DFT results

monoclinic SiO2 [No. 14], holes by r2SCAN + SOC → Seebeck coefficient S at T = 900 K and doping concentration 1e+18 cm⁻³ 817 uV/K, Seebeck coefficient S at T = 900 K and doping concentration 1e+19 cm⁻³ 618 uV/K, Seebeck coefficient S at T = 900 K and doping concentration 1e+20 cm⁻³ 421 uV/K, Seebeck coefficient S at T = 900 K and doping concentration 1e+21 cm⁻³ 228 uV/K
monoclinic AgAs2 [No. 14], conduction-band electrons by r2SCAN + SOC (remark: The undoped crystal's own electrons and holes change the coefficient by 10 μV/K or more up to 10¹⁸ per cm³ at 600 K and up to 10¹⁹ at 900 K, and the second set's often at heavier doping and lower temperature too. Those values hang on the gap, and on giving electrons and holes the same relaxation time. r2SCAN usually makes a gap too narrow. HSE06 gives these bands a gap of 0.95 eV) → Seebeck coefficient S at T = 900 K and doping concentration 1e+18 cm⁻³ -173 uV/K, Seebeck coefficient S at T = 900 K and doping concentration 1e+19 cm⁻³ -386 uV/K, Seebeck coefficient S at T = 900 K and doping concentration 1e+20 cm⁻³ -279 uV/K, Seebeck coefficient S at T = 900 K and doping concentration 1e+21 cm⁻³ -115 uV/K
red HgI2, holes by HSE06 + SOC → Seebeck coefficient S at T = 900 K and doping concentration 1e+18 cm⁻³ 644 uV/K, Seebeck coefficient S at T = 900 K and doping concentration 1e+19 cm⁻³ 447 uV/K, Seebeck coefficient S at T = 900 K and doping concentration 1e+20 cm⁻³ 263 uV/K, Seebeck coefficient S at T = 900 K and doping concentration 1e+21 cm⁻³ 126 uV/K
Ba2MgF6 [I4/mmm], holes by r2SCAN + SOC (remark: The holes are so heavy that they may hop rather than move in bands, which the calculation assumes) → Seebeck coefficient S at T = 900 K and doping concentration 1e+18 cm⁻³ 886 uV/K, Seebeck coefficient S at T = 900 K and doping concentration 1e+19 cm⁻³ 688 uV/K, Seebeck coefficient S at T = 900 K and doping concentration 1e+20 cm⁻³ 489 uV/K, Seebeck coefficient S at T = 900 K and doping concentration 1e+21 cm⁻³ 289 uV/K
monoclinic ZrTe3 [No. 11], conduction-band electrons by r2SCAN + SOC (remark: The undoped crystal's own electrons and holes change the coefficient by 10 μV/K or more up to 10²¹ per cm³ at 300 K, up to 10²¹ at 600 K and up to 10²¹ at 900 K, and the second set's often at heavier doping and lower temperature too. Those values hang on the overlap, and on giving electrons and holes the same relaxation time. r2SCAN can close a real gap. HSE06 gives these bands no gap) → Seebeck coefficient S at T = 900 K and doping concentration 1e+18 cm⁻³ -46 uV/K, Seebeck coefficient S at T = 900 K and doping concentration 1e+19 cm⁻³ -46 uV/K, Seebeck coefficient S at T = 900 K and doping concentration 1e+20 cm⁻³ -44 uV/K, Seebeck coefficient S at T = 900 K and doping concentration 1e+21 cm⁻³ -30 uV/K
tetragonal Ba5Sb3F [No. 140], conduction-band electrons by r2SCAN + SOC (remark: The undoped crystal's own electrons and holes change the coefficient by 10 μV/K or more up to 10¹⁸ per cm³ at 900 K, and the second set's often at heavier doping and lower temperature too. Those values hang on the gap, and on giving electrons and holes the same relaxation time. r2SCAN usually makes a gap too narrow. HSE06 gives these bands a gap of 0.95 eV) → Seebeck coefficient S at T = 900 K and doping concentration 1e+18 cm⁻³ -353 uV/K, Seebeck coefficient S at T = 900 K and doping concentration 1e+19 cm⁻³ -449 uV/K, Seebeck coefficient S at T = 900 K and doping concentration 1e+20 cm⁻³ -266 uV/K, Seebeck coefficient S at T = 900 K and doping concentration 1e+21 cm⁻³ -92 uV/K
monoclinic SnRhS [No. 14], holes by HSE06 + SOC → Seebeck coefficient S at T = 900 K and doping concentration 1e+18 cm⁻³ 221 uV/K, Seebeck coefficient S at T = 900 K and doping concentration 1e+19 cm⁻³ 295 uV/K, Seebeck coefficient S at T = 900 K and doping concentration 1e+20 cm⁻³ 266 uV/K, Seebeck coefficient S at T = 900 K and doping concentration 1e+21 cm⁻³ 106 uV/K
monoclinic SbF5 [No. 15], conduction-band electrons by r2SCAN + SOC → Seebeck coefficient S at T = 900 K and doping concentration 1e+18 cm⁻³ -617 uV/K, Seebeck coefficient S at T = 900 K and doping concentration 1e+19 cm⁻³ -419 uV/K, Seebeck coefficient S at T = 900 K and doping concentration 1e+20 cm⁻³ -228 uV/K, Seebeck coefficient S at T = 900 K and doping concentration 1e+21 cm⁻³ -81 uV/K
HoAgTe2 [P-421m], holes by r2SCAN + SOC (remark: The undoped crystal's own electrons and holes change the coefficient by 10 μV/K or more up to 10¹⁸ per cm³ at 900 K, and the second set's often at heavier doping and lower temperature too. Those values hang on the gap, and on giving electrons and holes the same relaxation time. r2SCAN usually makes a gap too narrow. In the DFT code and without spin-orbit coupling, HSE06 gives these bands a gap of 1.42 eV) → Seebeck coefficient S at T = 900 K and doping concentration 1e+18 cm⁻³ 589 uV/K, Seebeck coefficient S at T = 900 K and doping concentration 1e+19 cm⁻³ 421 uV/K, Seebeck coefficient S at T = 900 K and doping concentration 1e+20 cm⁻³ 238 uV/K, Seebeck coefficient S at T = 900 K and doping concentration 1e+21 cm⁻³ 110 uV/K
orthorhombic SnLa2O5 [No. 55], holes by r2SCAN + SOC → Seebeck coefficient S at T = 900 K and doping concentration 1e+18 cm⁻³ 786 uV/K, Seebeck coefficient S at T = 900 K and doping concentration 1e+19 cm⁻³ 588 uV/K, Seebeck coefficient S at T = 900 K and doping concentration 1e+20 cm⁻³ 390 uV/K, Seebeck coefficient S at T = 900 K and doping concentration 1e+21 cm⁻³ 197 uV/K
triclinic PdSi3P2 [No. 1], holes by r2SCAN + SOC (remark: The undoped crystal's own electrons and holes change the coefficient by 10 μV/K or more up to 10¹⁸ per cm³ at 300 K, up to 10¹⁹ at 600 K and up to 10²⁰ at 900 K, and the second set's often at heavier doping and lower temperature too. Those values, of which some even have their sign reversed, hang on the gap, and on giving electrons and holes the same relaxation time. r2SCAN usually makes a gap too narrow. HSE06 gives these bands a gap of 0.35 eV) → Seebeck coefficient S at T = 900 K and doping concentration 1e+18 cm⁻³ -22 uV/K, Seebeck coefficient S at T = 900 K and doping concentration 1e+19 cm⁻³ 12 uV/K, Seebeck coefficient S at T = 900 K and doping concentration 1e+20 cm⁻³ 190 uV/K, Seebeck coefficient S at T = 900 K and doping concentration 1e+21 cm⁻³ 113 uV/K
orthorhombic IrSnCuS4 [No. 74], holes by r2SCAN + SOC (remark: The undoped crystal's own electrons and holes change the coefficient by 10 μV/K or more up to 10¹⁹ per cm³ at 900 K, and the second set's often at heavier doping and lower temperature too. Those values hang on the gap, and on giving electrons and holes the same relaxation time. r2SCAN usually makes a gap too narrow. HSE06 gives these bands a gap of 1.54 eV) → Seebeck coefficient S at T = 900 K and doping concentration 1e+18 cm⁻³ 231 uV/K, Seebeck coefficient S at T = 900 K and doping concentration 1e+19 cm⁻³ 523 uV/K, Seebeck coefficient S at T = 900 K and doping concentration 1e+20 cm⁻³ 336 uV/K, Seebeck coefficient S at T = 900 K and doping concentration 1e+21 cm⁻³ 151 uV/K
RbNdTa2O7 [P4/mmm], electrons by r2SCAN + SOC → Seebeck coefficient S at T = 900 K and doping concentration 1e+18 cm⁻³ -595 uV/K, Seebeck coefficient S at T = 900 K and doping concentration 1e+19 cm⁻³ -397 uV/K, Seebeck coefficient S at T = 900 K and doping concentration 1e+20 cm⁻³ -207 uV/K, Seebeck coefficient S at T = 900 K and doping concentration 1e+21 cm⁻³ -60 uV/K
monoclinic TiGe2O6 [No. 15], holes by HSE06 + SOC → Seebeck coefficient S at T = 900 K and doping concentration 1e+18 cm⁻³ 826 uV/K, Seebeck coefficient S at T = 900 K and doping concentration 1e+19 cm⁻³ 628 uV/K, Seebeck coefficient S at T = 900 K and doping concentration 1e+20 cm⁻³ 430 uV/K, Seebeck coefficient S at T = 900 K and doping concentration 1e+21 cm⁻³ 233 uV/K
trigonal BiB2O4F [No. 145], conduction-band electrons by HSE06 + SOC → Seebeck coefficient S at T = 900 K and doping concentration 1e+18 cm⁻³ -777 uV/K, Seebeck coefficient S at T = 900 K and doping concentration 1e+19 cm⁻³ -578 uV/K, Seebeck coefficient S at T = 900 K and doping concentration 1e+20 cm⁻³ -380 uV/K, Seebeck coefficient S at T = 900 K and doping concentration 1e+21 cm⁻³ -182 uV/K
Cu2ZnSnSe2S2 [Fmm2], electrons by r2SCAN + SOC (remark: The undoped crystal's own electrons and holes change the coefficient by 10 μV/K or more up to 10¹⁹ per cm³ at 600 K and up to 10¹⁹ at 900 K, and the second set's often at heavier doping and lower temperature too. Those values hang on the gap, and on giving electrons and holes the same relaxation time. r2SCAN usually makes a gap too narrow. HSE06 gives these bands a gap of 0.82 eV) → Seebeck coefficient S at T = 900 K and doping concentration 1e+18 cm⁻³ -80 uV/K, Seebeck coefficient S at T = 900 K and doping concentration 1e+19 cm⁻³ -122 uV/K, Seebeck coefficient S at T = 900 K and doping concentration 1e+20 cm⁻³ -150 uV/K
orthorhombic ZrCuTlS3 [No. 63], conduction-band electrons by r2SCAN + SOC (remark: The undoped crystal's own electrons and holes change the coefficient by 10 μV/K or more up to 10¹⁹ per cm³ at 900 K, and the second set's often at heavier doping and lower temperature too. Those values hang on the gap, and on giving electrons and holes the same relaxation time. r2SCAN usually makes a gap too narrow. HSE06 gives these bands a gap of 1.54 eV) → Seebeck coefficient S at T = 900 K and doping concentration 1e+18 cm⁻³ -278 uV/K, Seebeck coefficient S at T = 900 K and doping concentration 1e+19 cm⁻³ -512 uV/K, Seebeck coefficient S at T = 900 K and doping concentration 1e+20 cm⁻³ -330 uV/K, Seebeck coefficient S at T = 900 K and doping concentration 1e+21 cm⁻³ -141 uV/K
CLYC (YLiCs2Cl6), conduction-band electrons by HSE06 + SOC → Seebeck coefficient S at T = 900 K and doping concentration 1e+18 cm⁻³ -788 uV/K, Seebeck coefficient S at T = 900 K and doping concentration 1e+19 cm⁻³ -589 uV/K, Seebeck coefficient S at T = 900 K and doping concentration 1e+20 cm⁻³ -392 uV/K, Seebeck coefficient S at T = 900 K and doping concentration 1e+21 cm⁻³ -200 uV/K
Ge3Sb4O12 [I-43d], electrons by r2SCAN + SOC → Seebeck coefficient S at T = 900 K and doping concentration 1e+18 cm⁻³ -775 uV/K, Seebeck coefficient S at T = 900 K and doping concentration 1e+19 cm⁻³ -576 uV/K, Seebeck coefficient S at T = 900 K and doping concentration 1e+20 cm⁻³ -378 uV/K, Seebeck coefficient S at T = 900 K and doping concentration 1e+21 cm⁻³ -178 uV/K
trigonal GaSiO3 [No. 162], conduction-band electrons by r2SCAN + SOC → Seebeck coefficient S at T = 900 K and doping concentration 1e+18 cm⁻³ -568 uV/K, Seebeck coefficient S at T = 900 K and doping concentration 1e+19 cm⁻³ -373 uV/K, Seebeck coefficient S at T = 900 K and doping concentration 1e+20 cm⁻³ -207 uV/K, Seebeck coefficient S at T = 900 K and doping concentration 1e+21 cm⁻³ -127 uV/K
Sr2MgBiSb [Cmc21], electrons by HSE06 + SOC → Seebeck coefficient S at T = 900 K and doping concentration 1e+18 cm⁻³ -494 uV/K, Seebeck coefficient S at T = 900 K and doping concentration 1e+19 cm⁻³ -330 uV/K, Seebeck coefficient S at T = 900 K and doping concentration 1e+20 cm⁻³ -156 uV/K
tetragonal HfMgN2 [No. 141], conduction-band electrons by HSE06 + SOC → Seebeck coefficient S at T = 900 K and doping concentration 1e+18 cm⁻³ -506 uV/K, Seebeck coefficient S at T = 900 K and doping concentration 1e+19 cm⁻³ -310 uV/K, Seebeck coefficient S at T = 900 K and doping concentration 1e+20 cm⁻³ -134 uV/K
orthorhombic Rh2Se3 [No. 60], holes by r2SCAN + SOC (remark: The undoped crystal's own electrons and holes change the coefficient by 10 μV/K or more up to 10²⁰ per cm³ at 300 K, up to 10²⁰ at 600 K and up to 10²¹ at 900 K, and the second set's often at heavier doping and lower temperature too. Those values, of which some even have their sign reversed, hang on the overlap, and on giving electrons and holes the same relaxation time. r2SCAN can close a real gap. HSE06 gives these bands a gap of 0.20 eV) → Seebeck coefficient S at T = 900 K and doping concentration 1e+18 cm⁻³ -4 uV/K, Seebeck coefficient S at T = 900 K and doping concentration 1e+19 cm⁻³ -2 uV/K, Seebeck coefficient S at T = 900 K and doping concentration 1e+20 cm⁻³ 16 uV/K, Seebeck coefficient S at T = 900 K and doping concentration 1e+21 cm⁻³ 101 uV/K
tetragonal SnCdTl2Te4 [No. 121], holes by r2SCAN + SOC (remark: The undoped crystal's own electrons and holes change the coefficient by 10 μV/K or more up to 10¹⁸ per cm³ at 600 K and up to 10¹⁹ at 900 K, and the second set's often at heavier doping and lower temperature too. Those values, of which some even have their sign reversed, hang on the gap, and on giving electrons and holes the same relaxation time. r2SCAN usually makes a gap too narrow. HSE06 gives these bands a gap of 0.68 eV) → Seebeck coefficient S at T = 900 K and doping concentration 1e+18 cm⁻³ -83 uV/K, Seebeck coefficient S at T = 900 K and doping concentration 1e+19 cm⁻³ 224 uV/K, Seebeck coefficient S at T = 900 K and doping concentration 1e+20 cm⁻³ 182 uV/K, Seebeck coefficient S at T = 900 K and doping concentration 1e+21 cm⁻³ 86 uV/K